DFT results

We ran r²SCAN on Ba4Hf2TaO10 (I4/mmm, no. 139) and found that its heat of formation is -3.42 eV per atom.

We ran r²SCAN on LiAlC (P4/nmm, no. 129) and found that its V/N is 10.9 Å³ per atom.

When the (100) surface of NbV2O6 (P21) is calculated with r²SCAN (remark: on (100), O next to Nb, H to Nb and O), the H2O dissociation barrier relative to the adsorbed molecule at the r2SCAN level is 1.19 eV and the transition-state energy E_TS for dissociative adsorption of H2O (r²SCAN) is -0.06 eV.

We ran r2SCAN+rVV10 on Bi2B3Br3 (I4/mcm, no. 140) and found that its V/N is 27.3 Å³ per atom.